anatase titania (No. 141), point defect Ru_Ti, using elemental reference phases for the atomic chemical potentials | rev-vdW-DF2 with HSE06 band edges (remark: not checked against measurements) | midgap formation energy: 6.93 eV | lowest-formation-energy charge state at midgap: 1 e
C (Fd-3m), interstitial H, neutral, 1 unpaired electron | HSE06 (partly with r2SCAN force constants) + T-matrix and Boltzmann transport (remark: the same calculation in r2SCAN missed its lab check; leaves out scattering by the defect's spin or reorientation; from a small supercell, whose images affect the defect strongly) | concentration of defects at which the phonon thermal conductivity at room temperature falls by 10%: 5.9e+18 per cm³ | concentration of defects at which the phonon thermal conductivity at room temperature falls by 50%: 1.1e+20 per cm³
bcc Mo Σ3 (112)[1-10] coherent twin boundary with N at the boundary, at interstitial sites, 8.22 atoms nm⁻² of solute | LAK + Landauer transport (remark: the same calculation in r2SCAN missed its lab check on pure metals' clean boundaries) | solute-induced increase in specific grain boundary resistance: 0.459 fΩ m² | specific resistance: 1.13 fΩ m² | mean electron reflectance: 56.4 % | Landauer conductance per unit cross-sectional area: 0.5012 ×10¹⁵ S/m²
SiH3 transfer from adsorbed cyclo[CH(SiH3)CHCHCHCH] to the Si-terminated (10-11) surface of hexagonal MoSi2 to leave adsorbed Cp | RPBE//rev-vdW-DF2 (remark: the surface itself rearranges) | Ea from the adsorbed reactant: 1.90 eV | ETS relative to the gas-phase reactant: 1.69 eV
the reaction Rh(acac)(cod)(g) + 63/2 O3(g) → Rh(s) + 11 CO2(g) + 2 CO(g) + 63/2 O2(g) + 19/2 H2O(g), acac: acetylacetonate, cod: 1,5-cyclooctadiene | RPBE//rev-vdW-DF2 (remark: this method missed its lab check, putting depositions too far uphill) | ΔEel for the reaction: -109.01 eV | reaction free energy at 200 °C with each gas at 1 bar: -123.95 eV | reaction free energy at 300 °C with each gas at 1 bar: -127.13 eV | reaction free energy at 400 °C with each gas at 1 bar: -130.24 eV
single Zn-for-Ir substitution 0.6 Å under the terminating Si plane of IrSi(011), b < a < c setting | BEEF-vdW on rescaled rev-vdW-DF2 geometries (remark: the same calculation in rev-vdW-DF2 missed its lab check on pure metals; reference state: a whole plane shifted sideways, so it may depend on the slab's size) | E_seg (vs. equivalent site 3.5 Å deep, negative when this site is preferred): -0.22 eV
coincidence interface of Al3Sc(111) with Ta-terminated WC-type TaN(0001), commensurate 1:4 interface supercell, rotated 0°, TaN strained -1.6%/-1.6% | r²SCAN (remark: this method missed its lab check; an idealized interface) | thermodynamic work of adhesion: 4.36 J/m²
reaction Ti(CH3)(Cp)* → Ti(Cp)* + CH3* on Al-terminated Al3Ti(110) | RPBE//rev-vdW-DF2 (remark: this method puts whole depositions too far uphill) | reaction energy with each species adsorbed separately: -0.47 eV
wet-chemical oxidation of the Ge-H bond in Ge(GeH3)F2-H (cluster model for Ge) with an aqueous H2O2 solution, 1 M etchant plus 3 more explicit water molecules, one-step oxidation channel, not the lowest channel identified | LC-ωPBE-D3(BJ)/SMD//B3LYP-D4 (remark: this method missed its lab check; a closed shell was kept, though an open one is lower; ωB97M-V's barriers for Ge and SiGe are far above those from measured etch rates) | largest free energy barrier at 25 °C measured from the reactants or any preceding minimum: 203.8 kJ/mol
OH occupying one Se site in an unsupported 1T-phase ZrSe2 monolayer | rev-vdW-DF2 (remark: depends on the cell's size; not checked against measurements) | formation energy when neutral (from O2 gas, H2 gas and solid Se): -2.30 eV
bare Ru(0001), trihydrido(trimethylamine)aluminium adsorbed, 1.01 nm² cell | r2SCAN+rVV10 | change in the cell's dipole moment on adsorption (positive if its positive end points outward): 1.33 e Å | work function change upon adsorption: -2.41 eV | adsorption-energy ZPE correction: 0.04 eV | harmonic ΔS of adsorption at 250 °C and 1 bar: -179 J/(mol K)
dissociative electron capture by gaseous WCl(OH) to form the WCl⁻ anion and neutral OH | B2GP-PLYP-D3(BJ)//ωB97X-D3(BJ) (remark: not checked against measurements; a ground state's spin is unsure) | thermochemical threshold Eth(0 K): 3.72 eV
Li–Cl pair (neutral atoms, isolated), lowest-lying state found, measured from the free-atom dissociation limit | scalar-relativistic ωB97M-V (remark: not checked against measurements) | interatomic potential at 0.25 Å: 856.6 eV | interatomic potential at 0.3 Å: 597.7 eV | interatomic potential at 0.35 Å: 424.9 eV | interatomic potential at 0.4 Å: 306.3 eV | interatomic potential at 0.45 Å: 224.0 eV | interatomic potential at 0.5 Å: 166.5 eV
gas-phase reaction WOCl4 + HI → WOCl3I + HCl | ωB97M-V//ωB97X-D3(BJ) | transmission coefficient κ (Eckart tunneling, highest TS, 100 °C): 1.1 | transmission coefficient κ (Eckart tunneling, highest TS, 200 °C): 1.1 | transmission coefficient κ (Eckart tunneling, highest TS, 300 °C): 1.1 | transmission coefficient κ (Eckart tunneling, highest TS, 400 °C): 1
alpha-quartz SiO2 (P3221), C on O's site next to Mg on Si's site, charge 0, spin 1, about C1 symmetry, nucleus: O with 2 Si at 1.62 Å, 2.97 Å from the atom with the most spin | DD-PBE0 on HSE06 geometries (remark: the ground state is unsure) | ¹⁷O isotropic hyperfine coupling constant: -7.90 MHz | axial component of the ¹⁷O hyperfine tensor, (A∥ − A_iso)/2: -0.97 MHz | ¹⁷O quadrupole coupling constant: -6.08 MHz | integrated spin magnetization in the atom's Voronoi volume: 0.014 electrons
gaseous Mo(CH3O)Cl3 | ωB97M-V//ωB97X-D3(BJ) (remark: the singlet is spin-contaminated, so the true gap may be twice this) | E(singlet) − E(triplet): 34.9 kJ/mol